{"formula": "zinc-blende Si0.5Ge0.5", "sg": "No. 216", "case": "(110) surface plane, H-terminated 9.8 Å slab", "xc": "DFT (LDA)", "surface energy relative to the bulk and H2 molecules [J/m²]": 0.061}
{"formula": "4H-Ge", "case": "(10-10) surface plane, H-terminated 6.9 Å slab", "xc": "PET-MAD-S 1.6+D3(BJ) (machine-learned potential)", "surface energy relative to the bulk and H2 molecules [J/m²]": 0.482}